Calculated properties

r2SCAN + SOC predicts that p-type conduction in IrSe2 (space group Pnma) (remark: The undoped crystal's own electrons and holes change the coefficient by 10 μV/K or more up to 10²¹ per cm³ at 300 K, up to 10²¹ at 600 K and up to 10²¹ at 900 K, and the second set's often at heavier doping and lower temperature too. Those values hang on the overlap, and on giving electrons and holes the same relaxation time. r2SCAN can close a real gap) has a highest power factor over relaxation time (300 K) of 4.9 ×10¹⁰ W/(m K² s) and a highest power factor over relaxation time (600 K) of 8.9 ×10¹⁰ W/(m K² s).
r2SCAN+rVV10 gives ordered CuInTe1.5S0.5 (space group C2) a rms displacement along one axis at 0 K (Cu) of 0.053 Å, a rms displacement along one axis at 0 K (In) of 0.043 Å, a rms displacement along one axis at 0 K (Te) of 0.040 Å and a rms displacement along one axis at 0 K (S) of 0.052 Å.
r²SCAN predicts that BaLiBO3 (space group P2_1/c) (at 300 K) has a frequency below which heat is carried (90%) of 138 cm-1.
r²SCAN gives IrCuS2 (space group C2/m) a quadrupole coupling size (Ir) of 200 MHz and a highest NQR line (Ir) of 105 MHz.